DFT results

LDA run on WMo2Pt (P4/mmm) finished: Debye temperature from elastic constants = 394.4 K
r2SCAN+rVV10 run on Ge3O4Zn (Pmm2) finished: formation energy = -1.14 eV/atom
MACE-MPA-0 (machine-learned potential) run on Mn2FeGe (F-43m) finished: longitudinal sound speed in the polycrystalline material = 5.264 km/s, transverse acoustic velocity v_T in polycrystalline form = 2.903 km/s, Debye temperature from elastic constants = 422.6 K
HSE12s+SOC run on BrI2 (C2), +1% uniaxial deformation along [010] finished: theoretical E_g = 1.89 eV
r²SCAN run on Ba2CuZnAl2 (P-6m2) finished: density of states within about 0.2 eV of the Fermi energy = 0.913 states/eV per atom, Drude plasma energy ħω_p averaged over directions = 4.250 eV, intraband plasma energy for polarisation parallel to the basal plane = 5.092 eV, product of resistivity and electron mean free path, averaged over directions = 14.95 10⁻¹⁶ Ω m², ρ_0λ within the basal plane = 10.80 10⁻¹⁶ Ω m²
PBEsol run on CaGeHIn (P3m1) finished: theoretical minimum vertical band gap = 1.076 eV
HSE06 run on C2CaN4Zn (R-3m), superlattice, 2/2 stacking finished: theoretical E_g = 4.04 eV
HSE06 run on As3Cs2Mg4Na2P (I4mm) finished: theoretical minimum vertical band gap = 1.542 eV